Calculated properties

hexagonal close-packed yttrium(10-11) surface, 5.4 Å thick film | GGA-PBE | theoretical energy gap 0.0 eV; vs measured: bulk Y (α, P63/mmc): band gap 0 eV (a metal, no gap)
Ag₃AuNa₄Se₂Te₂ (Fmm2) | r²SCAN (remark: doubtful: the cell and its end members may not have kept one structure) | mixing enthalpy with respect to P4mm Na₂Ag₂TeSe and P4mm Na₂Au₂TeSe -4.169 meV/atom
α-cristobalite silicon(IV) oxide(100) surface (P4₁2₁2), 7.5 Å thick film | GGA-PBEsol | surface energy σ 0.5 J/m^2; vs measured: SiO2 (amorphous): mean surface energy 0.26 J/m² (siloxane (Si-O-Si) surface)
Pt2Mo-type Ni₂V(001) surface, 11.3 Å thick film | GGA-PBEsol | average DOS within approximately ±0.2 eV of the Fermi level 1.208 states/eV per atom